Simulation summary

compound & space group & method & remark & enthalpy of mixing ΔH_mix from the P-3m1 end members SnS2 and SnSe2 [meV/atom] \\
\hline
Sn3Se4S2 & P-1, #2 & DFT-LDA & doubtful: it includes the strain energy of another functional's geometry & 2.719 \\
SnSeS & P2/m, #10 & r²SCAN+rVV10 & - & 6.915 \\